Computed values

With r2SCAN+rVV10, we obtain for the reaction B2H6 → B2H5* + H* (opening one of the surface's Si-Si bonds) on H–Si(110) (every top-layer Si singly H-terminated) (1.25 nm² cell) a B-Si distance at the transition state (a bond that the reaction forms) of 2.31 Å, a H-Si distance at the transition state (a bond that the reaction forms) of 2.53 Å, a B-H distance at the transition state (a bond that the reaction breaks) of 1.32 Å, a Si-Si distance at the transition state (a bond that the reaction breaks) of 3.49 Å and a lower bound on the transition state's imaginary frequency of 354 cm-1.
Calculations on one excess Ru atom in hydrogenated a-SiCN at 39 at.% H (charge +1, Fermi level at mid-gap, mean over cells' lowest sites) with r2SCAN+rVV10 on r2SCAN geometries (remark: not checked against measurements; the glass is a bond-switching model; the glass settled further in some cells) yield a solution energy (against bulk Ru) of 3.21 eV and a solution energy (against a free Ru atom) of -3.46 eV.